Simulation summary

MoSeTe (P-6m2), neutral vacant molybdenum site (Va$_{\mathrm{Mo}}$) (next to 6 Te), supercell size: 24 atoms, reference: pure elements / rev-vdW-DF2 / formation energy 2.78 eV